First-principles data

According to r²SCAN+rVV10, BiScSe3 [P21/m] (no spin) has an atomic volume of 27 Å^3/atom.
According to r²SCAN+rVV10, Cu4NbS4Cl [C2, No. 5] has an atomic volume of 20 Å^3/atom.